Q: What does scalar-relativistic r2SCAN give for an isolated pair of neutral N and Se atoms (lowest electronic state found, relative to the separate atoms) (remark: not checked against measurements)?
A: The interatomic potential at 0.125 Å is 11203.9 eV, the interatomic potential at 0.15 Å is 8062.1 eV, the interatomic potential at 0.2 Å is 4611.6 eV, the interatomic potential at 0.25 Å is 2937.6 eV, the interatomic potential at 0.3 Å is 1999.2 eV and the interatomic potential at 0.35 Å is 1368.0 eV.

Q: What does scalar-relativistic LDA give for a single gas-phase pair of neutral Xe and Lu atoms (lowest state found, referenced to the free atoms) (remark: not checked against measurements)?
A: The interatomic potential at 0.4 Å is 8284.7 eV, the interatomic potential at 0.45 Å is 5696.3 eV, the interatomic potential at 0.5 Å is 4045.9 eV, the interatomic potential at 0.6 Å is 2194.6 eV, the interatomic potential at 0.7 Å is 1249.1 eV and the interatomic potential at 0.8 Å is 737.6 eV.

Q: What does scalar-relativistic MP2 give for a single gas-phase pair of neutral Be and Bi atoms (lowest state found, referenced to the free atoms) (remark: not checked against measurements; lacks spin-orbit coupling, which matters here)?
A: The interatomic potential at 1.4 Å is 11.67 eV, the interatomic potential at 1.5 Å is 7.648 eV, the interatomic potential at 1.6 Å is 4.748 eV, the interatomic potential at 1.8 Å is 1.472 eV, the interatomic potential at 2 Å is 0.224 eV and the interatomic potential at 2.2 Å is -0.463 eV.

Q: What does scalar-relativistic MP2 give for an isolated pair of neutral He and Y atoms (lowest electronic state found, relative to the separate atoms) (remark: not checked against measurements)?
A: The interatomic potential at 0.7 Å is 77.77 eV, the interatomic potential at 0.8 Å is 50.68 eV, the interatomic potential at 0.9 Å is 34.15 eV, the interatomic potential at 1 Å is 23.36 eV, the interatomic potential at 1.1 Å is 16.00 eV and the interatomic potential at 1.2 Å is 10.91 eV.

Q: What does scalar-relativistic Hartree-Fock give for a single gas-phase pair of neutral Ne and Zn atoms (lowest state found, referenced to the free atoms) (remark: not checked against measurements)?
A: The interatomic potential at 1 Å is 49.04 eV, the interatomic potential at 1.1 Å is 30.01 eV, the interatomic potential at 1.2 Å is 18.66 eV, the interatomic potential at 1.3 Å is 11.88 eV, the interatomic potential at 1.4 Å is 7.796 eV and the interatomic potential at 1.5 Å is 5.289 eV.

Q: What does scalar-relativistic Hartree-Fock give for a single gas-phase pair of neutral Zr and Au atoms (lowest state found, referenced to the free atoms) (remark: not checked against measurements)?
A: The interatomic potential at 0.35 Å is 10643.8 eV, the interatomic potential at 0.4 Å is 7326.1 eV, the interatomic potential at 0.45 Å is 5125.4 eV, the interatomic potential at 0.5 Å is 3636.5 eV, the interatomic potential at 0.6 Å is 1973.6 eV and the interatomic potential at 0.7 Å is 1150.6 eV.

Task: estimate the scalar-relativistic LDA result for an isolated pair of neutral Pd and Re atoms (lowest electronic state found, relative to the separate atoms) (remark: not checked against measurements).
Answer: interatomic potential at 0.9 Å 398.2 eV and interatomic potential at 1 Å 239.1 eV

Q: What does scalar-relativistic r2SCAN give for a single gas-phase pair of neutral Sc and Te atoms (lowest state found, referenced to the free atoms) (remark: not checked against measurements)?
A: The interatomic potential at 2 Å is -0.504 eV and the interatomic potential at 2.2 Å is -2.953 eV.